Q: What does r²SCAN+rVV10 give for the reaction O-H* + Ru(EtCp)2 → O-Ru(EtCp)* + EtCpH (Ru(EtCp)2 = bis(ethylcyclopentadienyl)ruthenium) at a full inhibitor layer of (dimethylamino)trimethylsilane (bound by SiMe3(NMe2) + H* → SiC3H9* + C2H7N; 2.7 per nm²) on amorphous Al2O3 with 7.2 OH/nm² (1.11 nm² periodic slab model) (remark: not checked against measurements; one patch of a glass that a learned potential made; the slab has a lower form)?
A: The overall reaction energy, separated reactants to separated products is 1.92 eV.

Task: estimate the ωB97X-D3(BJ) result for gaseous SnHCl2 (name: dichlorohydridotin).
Answer: harmonic frequency 1 of 6 (lowest to highest) 110 1/cm, harmonic frequency 2 of 6 (lowest to highest) 378 1/cm, harmonic frequency 3 of 6 (lowest to highest) 382 1/cm, harmonic frequency 4 of 6 (lowest to highest) 498 1/cm, harmonic frequency 5 of 6 (lowest to highest) 520 1/cm and harmonic frequency 6 of 6 (lowest to highest) 1837 1/cm

Q: What does HSE06 + Boltzmann transport with a constant mean free path give for CaIrIn4 (Pmma, #51) (relaxed using the r2SCAN functional, b the shortest axis and a the longest) (remark: not checked against measurements)?
A: The orbital MR (B ⊥ I, Bλ = 100 T nm, three-axis average) is 1.2 %, the orbital MR (B ⊥ I, Bλ = 1000 T nm, three-axis average) is 39 %, the orbital Δρ∥/ρ0 averaged over three axes at Bℓ = 100 T·nm is 0.43 % and the orbital Δρ∥/ρ0 averaged over three axes at Bℓ = 1000 T·nm is 8.4 %.

Q: What does r2SCAN give for interstitial oxygen in a stack of amorphous HfO2 sandwiched between TiN(111) electrodes with 5.2 more O atoms per nm² (at interface 2, 1.3 Å away from the last atomic plane of the electrode, 8.6×10¹³ cm⁻²) (remark: one site in one model; the defect moves or rebonds away from this site; includes a wider rearrangement of the stack; not checked against measurements)?
A: The defect formation energy for electrons exchanged with the electrode Fermi level, with respect to O2 molecules is -6.88 eV.

Q: What does rev-vdW-DF2//r²SCAN+rVV10 give for the reaction [C2H5O]* + MoCl5 → Cl* + [C2H5O]MoCl4 at a full inhibitor layer of ethanol (bound by EtOH → C2H5O* + ½ H2; 6.7 per nm²) on clean (110) facet of W (1.48 nm² periodic slab model) (remark: not checked against measurements; other bonds change too)?
A: The E(adsorbed products) − E(separated reactants) is -1.63 eV.

Q: What does TASK give for Sc3MgRu2 (P4/mmm, #123) (remark: not checked against measurements)?
A: The Sharvin conductance per unit area through the (001) plane is 0.510 ×10¹⁵ S/m², the Sharvin conductance per unit area through the (100) plane is 0.523 ×10¹⁵ S/m², the Sharvin conductance per unit area through the (110) plane is 0.598 ×10¹⁵ S/m², the Sharvin conductance per unit area through the (101) plane is 0.565 ×10¹⁵ S/m², the Sharvin conductance per unit area through the (111) plane is 0.612 ×10¹⁵ S/m² and the ballistic conductance per area, mean over all planes is 0.597 ×10¹⁵ S/m².

Task: estimate the rev-vdW-DF2 result for SiH2I2 adsorbed on Si-terminated NiSi2(111) (remark: this method missed its lab check).
Answer: E_ads (negative if bound) -0.54 eV and formation energy referenced to gas-phase HI, SiH4 and H2 -1.88 eV

Task: estimate the a collision-limit estimate on ωB97M-V//PBE0-D3(BJ) with Lindemann falloff result for the gas-phase reaction Ru(C6H6)(chd) → Ru(chd) + C6H6 (chd: 1,3-cyclohexadiene) (remark: not checked against measurements; unsure, as CCSD(T) disagrees).
Answer: decadic logarithm of the maximum rate coefficient in s⁻¹ at 300 °C in 100 Pa of N2 -8.3

Task: estimate the PBEsol on HSE06 geometries result for the silicon vacancy in zincblende SiGe (an ordered alloy, charge -2, spin 1, about C3v symmetry, nucleus: Si with 4 Ge at 2.40 to 2.44 Å, 4.45 Å from the atom with the most spin, mean of 3 alike) (remark: the ground state is unsure; rough, as it's sensitive to the k-mesh; the isotropic part lacks core polarization).
Answer: ²⁹Si Fermi contact term -4.09 MHz and ²⁹Si anisotropic hyperfine parameter b (with A∥ = a + 2b) -1.04 MHz

Task: estimate the r2SCAN result for Si3Ge (P-4m2) with a substitutional Sn concentration of 3.8×10²⁰/cm³ (3.12% of Ge lattice sites) (long-range-ordered alloy, periodic impurities in the neutral charge state, lattice vectors from r2SCAN before doping, defect point group -42m) (remark: not checked against measurements).
Answer: mean Sn nearest-neighbour bond length 2.527 Å, magnitude of the Sn off-centring from the lattice site 0.00 Å and average nearest-neighbor distance of the replaced atom in the undoped crystal 2.396 Å

Task: estimate the PBEsol ΔSCF on HSE06 geometries result for a Si atom (bonded to 4 C at 1.88 to 1.89 Å; 7.2 Å into the 3C-SiC from the interface) in a stack of SiO2 on 3C-SiC(001) (remark: atoms' shifts narrowly missed their lab check; one small model of the interface; the frozen core made Si's shifts 12% too large in test molecules).
Answer: core-level Si 2p binding-energy shift (relative to the mean line inside the 3C-SiC) 0.00 eV, initial-state part of the Si 2p shift (relative to the mean line inside the 3C-SiC) 0.00 eV and final-state (screening) part of the Si 2p shift (relative to the mean line inside the 3C-SiC) 0.00 eV

Task: estimate the transition-state theory on r²SCAN+rVV10 result for one HF molecule in Si40O40N18C10H14 model of amorphous SiOCN with 11 at.% hydrogen (at the bottleneck of one simulation cell, within a ring of 7 Si, 2 N and 5 O, centered 1.57 Å from the nearest atom of the unperturbed glass, shortest contact H···O 1.43 Å) (remark: not checked against measurements; the glass is a bond-switching model; may hold only below about 10^0 Pa; for the intact gas, which may also react with the glass; uncertain by an order of magnitude or more; a real film may be far more permeable).
Answer: log₁₀ gas permeability in mol·m/(m²·s·Pa), that cell, dilute limit, 25 °C -30.0

Q: What does r2SCAN give for an In atom (bonded to 6 O; 2.76 Å from the defect) at interstitial H (charge -1; as a hydroxyl; nearest metals In at 2.6 Å, In at 2.6 Å, In at 2.6 Å, In at 2.8 Å and In at 3.1 Å) in a-InGaO (In:Ga = 3:1) (remark: not checked against measurements; a learned potential made the glass; it may ionize in a larger cell; metals trap two of the electrons, and in HSE06 such forms are almost never as stable as charge +1; includes a lasting rearrangement of the glass; without the cell's charged background, about 0.2 eV higher per unit of positive charge; with the core hole its sign may differ)?
A: The initial-state indium 1s core-electron binding energy minus its mean value in the film without defects is -0.53 eV and the defect-induced initial-state shift in the In 1s binding energy of the same atom is 0.00 eV.

Task: estimate the HSE06 on r²SCAN geometries result for an O atom (bonded to 2 In and 1 Ga; 3.71 Å from the defect) at interstitial H (charge -1; as a hydroxyl; nearest metals Ga at 2.4 Å, Zn at 2.7 Å, In at 2.7 Å, In at 2.9 Å and Ga at 2.9 Å) in reduced-density amorphous InGaZnO4 (ρ = 4.75 g cm⁻³) (remark: such values missed their lab check; a learned potential made the glass; it may ionize in a larger cell; metals trap two of the electrons, and in HSE06 such forms are almost never as stable as charge +1).
Answer: ¹⁷O quadrupolar coupling constant C_Q 4.58 MHz

Task: estimate the harmonic transition-state theory on r²SCAN+rVV10//rev-vdW-DF2 result for the reaction Cu(hfac)2* → Cu(hfac)* + hfac* on Al-terminated θ-CuAl2(001) precovered with 2.7 CH3 per nm² (1.83 nm² cell, hfac: hexafluoroacetylacetonate) (remark: the same calculation in rev-vdW-DF2 missed its lab check on clean surfaces' barriers; the saddle has no imaginary mode on a rigid slab; the surface itself rearranges; may be too fast, as any rise to the separated fragments isn't counted).
Answer: log10 of the unblocked reaction probability per gas-surface encounter at 300 °C (no blocking by the layer) 0.0

Task: estimate the transition-state theory on PBE0-D3(BJ) result for the gas-phase reaction Bi(OMe)3 → BiH(OMe)2 + HCHO (remark: not checked against measurements).
Answer: log10(k∞/s⁻¹) at 200 °C -4.5, log10(k∞/s⁻¹) at 300 °C -1.4 and log10(k∞/s⁻¹) at 400 °C 0.8